Calculations on iron diffusion by exchange with a vacancy in WC (tungsten carbide) (P-6m2, hexagonal) (substitutional on the C site, paired with V_C) with DFT (r2SCAN) (remark: not checked against measurements; an upper bound; a lower path may be missing; activation energies built on it missed their lab check) yield an activation energy for migration within the (001) plane of 3.56 eV and an energy of the highest solute–vacancy exchange transition state above the lowest-energy solute–vacancy pair of 1.40 eV.
With DFT (r2SCAN), we obtain for a Ga atom (bonded to 4 O at 1.81 to 1.94 Å) in amorphous oxide of Ga and Zn in the atomic ratio 1:5 (defect-free, melt-quenched sample 4) (remark: such values missed their lab check; a learned potential made the glass) a C_Q (e²qQ/h) of ⁷¹Ga of 20.9 MHz and a quadrupolar asymmetry parameter η<sub>Q</sub> of 0.84.
With LDA + Kubo-Greenwood on PBEsol geometries, we obtain for Cr randomly substituted for W in W (tungsten) (Im-3m, cubic) (N<sub>defects</sub>/N<sub>sites</sub> = 25.0/100, static ions, directional average) (remark: the extrapolation to zero broadening is over 20% unsure; spin-orbit coupling, which is left out, would probably raise it) a ρ<sub>res</sub> of 5.1 micro-ohm cm and a residual resistivity per unit defect concentration of 0.20 μΩ cm per % of sites.
Calculations on a Mo atom (bonded to 6 F, and to O of the surface) of intact adsorbed MoF6 on hydroxylated monoclinic HfO<sub>2</sub>(001) surface (7.6 bridging OH/nm²) (adsorbed at a surface density of 0.95 × 10¹⁴ per cm²) with r2SCAN+rVV10 (remark: at best metastable, as a reacted form is lower) yield a minimum bond distance r<sub>min</sub>(Mo–F) of 1.84 angstrom, a longest Mo-F bond distance of 2.11 angstrom, a Mo–O(surf) bond length of 1.88 angstrom and a z − z(top heavy atom of the adsorbate-free surface) of 1.7 angstrom.
With DFT (r2SCAN), we obtain for the magnesium-magnesium pair (Mg<sub>B</sub>–Mg<sub>B</sub>) in h-boron nitride (P6<sub>3</sub>/mmc, hexagonal) (at the experimental lattice parameters, charge state 0) (remark: such values missed their lab check, which had only other elements) an initial-state B 1s core-level binding energy shift relative to the pristine crystal for an atom 3.7 Å from the defect center of 0.73 eV.
Calculations on one Ta adatom on freestanding perfect 1H-WSe<sub>2</sub> monolayer with the in-plane lattice expanded by 6% biaxially with rev-vdW-DF2 on r2SCAN+rVV10 geometries (remark: not checked against measurements) yield a through-plane migration barrier across the sheet from the deepest site of 4.59 eV.
Calculations on an In atom (neighbours O at 2.03, 2.15, 2.19 and 2.25 Å; H at 1.78 Å; nearest metal Zn at 3.00 Å; 1.78 Å from the defect) at an O vacancy holding two H (charge 0; as two H on metals; the missing O was bonded to 1 In, 1 Ga and 2 Zn; nearest metals Ga at 1.8 Å, Zn at 2.1 Å, In at 2.4 Å, Zn at 2.6 Å and Ga at 3.3 Å) in amorphous 1:1:4 indium-gallium-zinc oxide with HSE06 ΔSCF on r2SCAN geometries (remark: not checked against measurements; a learned potential made the glass) yield an indium 3d core-level binding energy minus its mean value in the film without defects of 0.15 eV.
With hybrid DFT (HSE06), we obtain for a vanadium-on-aluminum substitution in zinc blende aluminum phosphide (remark: less sure for a partly filled d or f shell; a charge may not be stable; this method missed its lab check) an E(+1/0) - E<sub>VBM</sub> of 0.09 eV and an E<sub>CBM</sub> - E(+1/0) of 2.20 eV.
Calculations on aqueous Si-O scission with F⁻ as the etching species (SiF<sub>3</sub>-OSi(OH)<sub>3</sub> cluster for SiO<sub>2</sub>) (6 extra explicit H2O, [etchant] = 1 M, associative pathway) with ωB97M-V/SMD//B3LYP-D4 (remark: this method missed its lab check; the change with temperature is unreliable) yield an overall free-energy barrier ΔG‡ (80 °C, largest climb from the reactants or any earlier minimum) of 26.7 kJ mol⁻¹ and a log10(k<sub>Eyring</sub>/s⁻¹) per bond at 80 °C with 1 mol/L etchant of 8.9.
Calculations on an N atom (in C4H13N2Si; bonded to 2 C and Si, and to Ti of the surface) of the adsorbed product of the step SiH(NMe2)3 → SiH(NMe2)2* + NMe2* on clean (100)-oriented TiN surface (adsorbed at a surface density of 0.86 × 10¹⁴ per cm²) with r2SCAN on r2SCAN+rVV10 geometries (remark: the program warned about the relaxation's electronic state; the product may have lower forms; the hole is probably overscreened in this small cell) yield a final-state Bader charge of N, including the core-hole charge of -1.29 e and a Bader electron gain ΔN of the adsorbate in response to core ionization (overestimates the transferred charge) of 0.49.
With RPBE at r2SCAN's lattice, we obtain for nitrogen at an interstitial site in zinc blende gallium arsenide (F-43m, cubic) (charge -1, Cs symmetry, local vibrational mode: the 3rd highest of 3, mostly of atoms other than the defect's N) (remark: may lie within the host's longitudinal optical band) a harmonic frequency calculated in the 64-atom host supercell with one k-point of 299 cm^-1.
Calculations on gaseous SnH3(OiPr) (name: trihydrido(isopropoxo)tin) with binary-encounter-Bethe (BEB) theory on Hartree-Fock orbitals with an ωB97M-V threshold (remark: this method missed its lab check) yield a maximum total electron ionization cross section σ<sub>max</sub> of 14.3 Å².
Calculations on a Ga atom (neighbours O at 1.80, 1.83, 1.84 and 1.96 Å; nearest metal In at 3.06 Å; 2.61 Å from the defect) at an O vacancy (charge +2; the missing O was bonded to 2 In and 1 Ga; nearest metals In at 2.5 Å, Ga at 2.6 Å, In at 2.6 Å, In at 3.2 Å and In at 3.5 Å) in amorphous 4:1:1 indium-gallium-zinc oxide with LAK on r2SCAN geometries (remark: such values missed their lab check; a learned potential made the glass) yield a C_Q (e²qQ/h) of ⁷¹Ga of 24.2 MHz and a quadrupolar asymmetry parameter η<sub>Q</sub> of 0.55.
With rev-vdW-DF2, we obtain for F* on Si-terminated NbSi<sub>2</sub>(10-12) with Cl preadsorbed at a coverage of 5.2 nm⁻² (surface cell area 1.53 nm²) a nearest-neighbour F_ads–Si_surf distance of 1.63 angstrom.
With ωB97X-D3(BJ), we obtain for the gas-phase reaction SiCl(CH3)3 + Si(CH3)(OSiH3)3 → Si(CH3)4 + SiCl(OSiH3)3 (second reactant: a molecular model of a methyl; surface modeled: a low-k organosilicate) a S(products) − S(reactants) at 298 K and 1 bar of 1.9 J/(mol K).
With hybrid DFT (HSE06), we obtain for N on O's site with added H near the interface of amorphous HfO2 on amorphous In3GaZn2O8 (0.5 Å into the amorphous In3GaZn2O8 from interface 1) (remark: one site in one model; not checked against measurements) an E<sub>bind</sub> of H (isolated-atom reference, positive = stable against loss of the atom), same charge 0 with and without the atom of 4.63 eV.
With DFT (r2SCAN), we obtain for a calcium-on-aluminum substitution in Al<sub>7</sub>BN<sub>8</sub> (Cm, monoclinic) (chemically ordered alloy, 4b site, 4 N neighbors, mean bond length 1.90 Å) (remark: this charge state isn't settled) a m<sub>loc</sub>(Ca), q = +2, PAW-sphere projection of 0.04 Bohr magnetons.
With hybrid DFT (HSE06), we obtain for Ga substituting for Al near the a-Al<sub>2</sub>O<sub>3</sub>/a-In<sub>3</sub>GaZn<sub>2</sub>O<sub>8</sub> interface (1.7 Å into the amorphous Al2O3 from interface 1, at a site bonded to 4 O, Fermi level at the VBM of amorphous In3GaZn2O8, against α-Ga and fcc Al) (remark: one site in one model; a hybrid's energy for a metal is a doubtful reference; not checked against measurements) a defect formation energy in charge state 0 of 2.92 eV.
With HSE06-D3(BJ) on r2SCAN+rVV10 geometries, we obtain for bilayer MoSSe with the Se–Se interface (S–Mo–Se/Se–Mo–S) and AbA BcB stacking (ε<sub>xx</sub> = ε<sub>yy</sub> = +2%, atomic planes listed from the bottom, A/B/C for anions and a/b/c for cations) (remark: not checked against measurements) an out-of-plane potential difference (top minus bottom, in vacuum) of -41.3 mV.
With DD-RSH-CAM, we obtain for B on Al's site in GaAl7N8 (Cm) (an ordered alloy, on the 4b site with 4 N neighbours at a mean 1.89 Å) a zero-phonon line (ZPL) for electron capture at q = +1 of 4.67 eV, a relaxation energy for electron capture in charge state +1 of 1.30 eV, a ⟨ħω⟩ (e⁻ capture, initial q = +1) of 63 meV, a Huang–Rhys factor S (lower bound, electron capture, q = +1) of 20.6, a classical barrier for nonradiative electron capture in the +1 charge state of 2.19 eV and a peak emission energy E<sub>em</sub> for electron capture at charge +1 (if radiative) of 3.37 eV.
With HSE06 ΔSCF on r2SCAN+rVV10 geometries, we obtain for a Ta atom (in C6H18N3Ta; bonded to 3 N, and to O of the surface) of the adsorbed product of the step O-Ta(NMe2)4* + H → O-Ta(NMe2)3* + HNMe2 (earlier: Ta(NMe2)5 binds at O-H and loses NMe2 as HNMe2) on (101) face of alpha-cristobalite SiO<sub>2</sub> carrying 4.9 hydroxyls per square nanometre as single silanols (adsorbed at a surface density of 0.61 × 10¹⁴ per cm²) (remark: not checked against measurements; the product may have lower forms; about the mean of a spin-split line; less sure for a transition metal in a compound) a core-level Ta 4f7/2 binding-energy shift relative to Ta bonded to 5 N in gaseous Ta(NMe2)5 of 0.23 eV.
With rev-vdW-DF2//r2SCAN+rVV10, we obtain for the ligand transfer F* + Zn(C2H5)2 → C2H5* + ZnF(C2H5), which hands C2H5 to a top Al atom (originally bonded to 2 O and 2 F) on amorphous Al2O3 with 7.2 F per nm² (1.11 nm² cell) (remark: r2SCAN+rVV10 missed its lab check on barriers; one patch of a glass that a learned potential made; the surface is metastable, as it has a lower form) an activation energy from the adsorbed state of 0.50 eV, a transition state energy with respect to the separated reactants of -0.11 eV and a reverse activation barrier relative to the adsorbed products of 0.26 eV.
Calculations on an O atom (bonded to 2 In and 2 Zn; 3.08 Å from the defect) at an O vacancy with one H 3.5 Å away (charge -1; as H on metal; the missing O was bonded to 3 In and 1 Zn; the metals nearest to the vacant site are In at 1.9 Å, In at 2.2 Å, In at 2.2 Å, In at 2.4 Å and Zn at 2.9 Å) in amorphous 4:2:3 indium-gallium-zinc oxide with DFT (r2SCAN) (remark: such values missed their lab check; a learned potential made the glass; it may ionize in a larger cell; metals trap two of the electrons, and in HSE06 such forms are almost never as stable as charge +1) yield a ¹⁷O quadrupolar coupling constant C_Q of 3.07 MHz and a quadrupolar asymmetry parameter η<sub>Q</sub> of 0.54.
Calculations on TaCl<sub>5</sub> adsorbed on hydroxylated β-Ga<sub>2</sub>O<sub>3</sub>(010) with 5.8 terminal OH and 5.8 bridging OH per nm² (associative (non-dissociative) adsorption at 0.73 nm⁻²) with rev-vdW-DF2//r2SCAN+rVV10 (remark: not checked against measurements; a bond of the surface opens) yield an electronic adsorption energy ΔE<sub>ads</sub>, exothermic negative of -1.81 eV.
With harmonic transition-state theory on rev-vdW-DF2, we obtain for the reaction Ru(hfac)2(CO)2* → Ru(hfac)(CO)2* + hfac* on Ru(0001) precovered with 0.6 hfac per nm² (1.59 nm² cell, hfac: hexafluoroacetylacetonate) (remark: this method missed its lab check on clean surfaces' barriers; an adsorbed state may be short-lived; DFT didn't follow the whole path; may be too fast, as any rise to the separated fragments isn't counted) a log₁₀ of the forward rate constant k<sub>f</sub> (s⁻¹) at 200 °C of 3.4, a log₁₀ of the forward rate constant k<sub>f</sub> (s⁻¹) at 300 °C of 5.3 and a log₁₀ of the forward rate constant k<sub>f</sub> (s⁻¹) at 400 °C of 6.6.
Calculations on an added La atom in Al<sub>2</sub>La (Fd-3m, cubic) (occupying an Al site after displacing its Al atom) with DFT (r2SCAN) yield a relaxation volume in a 192-site supercell of 59.6 Å^3 and a nearest defect atom–Al distance of 2.98 angstrom.
Calculations on the recoil ejection of H from the surface of Si(100)-(2×1), with one H on each dimer atom (kick 50° from the outward normal at a random open azimuth to the H atom, which has 1 H-Si bond to the surface and is outermost, 1.18 nm² cell at 0 K) with DFT (r2SCAN) (remark: on a coarse k-mesh that may miss the band edges) yield a calculated E<sub>g</sub> (slab, before recoil) of 1.72 eV.
With TASK on r2SCAN geometries, we obtain for O-site-doped In<sub>2</sub>O<sub>3</sub> (Ia-3) with [S]/([S] + [O]) = 1.04% (4.8×10²⁰ cm⁻³) (periodically repeated neutral dopants, lattice constants fixed at the undoped r2SCAN values, no SOC) (remark: not checked against measurements) a valence band edge shift due to doping (lowest split component) of -0.017 eV, a spectral weight carried by the lowest component of the split valence band maximum of 86 %, a dopant-induced energy shift of the second-lowest-lying state split from the valence-band edge of 0.039 eV and a spectral weight of the second-lowest VBM-derived level of 8 %.
Calculations on a short-circuited stack of SrO-terminated SrRuO<sub>3</sub>(001) bottom electrode, tetragonal P4mm PbTiO<sub>3</sub> (001) film and Ir(001) top electrode (17 cation planes thick, ending in TiO2, cubic perovskite SrRuO3 and fcc Ir strained to fit the film, abrupt single-domain model, polarized away from the top interface, at the interface that the polarization points away from) with r2SCAN+rVV10 (remark: not checked against measurements) yield an interlayer spacing between the last cation layer of the film and the first electrode layer of 2.28 angstrom, a rumpling of the electrode's first atomic plane of 0.00 angstrom, a total Bader charge in the interface-side half of the electrode slab of 1.83 e/nm², a mean QTAIM charge of the outermost O atoms in the film of -1.11 e and a z(outermost O) − z(outermost cations) in the film (z pointing outward) of 0.24 angstrom.
With harmonic transition-state theory on optB88-vdW//rev-vdW-DF2, we obtain for the reaction Si2H6* → SiH3SiH2* + H* on Si-terminated MnP-type RhSi(011) (axes b < a < c) precovered with 4.4 CH2CHCH2 per nm² (surface cell area 1.58 nm²) (remark: the same calculation in rev-vdW-DF2 missed its lab check on clean surfaces' barriers; the layer rearranges into a higher form than its reference, and a lower one may exist; the barrier may be too high, as the path starts above the reactants' lowest state; the saddle is mainly another motion than the bond's breaking) a log10(k<sub>rev</sub>/s⁻¹) at 300 °C, per site at unit coverages of -2.6.
With harmonic transition-state theory on RPBE//rev-vdW-DF2, we obtain for the reaction Mo(NH3)(PF3)2* → Mo(PF3)2* + NH3* on Mo/N-terminated β-Mo2N(001) a log₁₀ of the forward rate constant k<sub>f</sub> (s⁻¹) at 200 °C of 8.7, a log₁₀ of the forward rate constant k<sub>f</sub> (s⁻¹) at 300 °C of 9.5 and a log₁₀ of the forward rate constant k<sub>f</sub> (s⁻¹) at 400 °C of 10.0.
With RPBE at r2SCAN's lattice, we obtain for the carbon-oxygen pair (C<sub>P</sub>–O<sub>P</sub>) in zinc blende indium phosphide (F-43m, cubic) (charge state 0, Cs symmetry) (remark: the structure may be metastable in r2SCAN) an average distance between the defect C and its 3 neighbouring In atoms in a supercell of 64 lattice sites sampled at a single k-point of 2.219 angstrom and an average distance between the defect O and its 3 neighbouring In atoms in a supercell of 64 lattice sites sampled at a single k-point of 2.243 angstrom.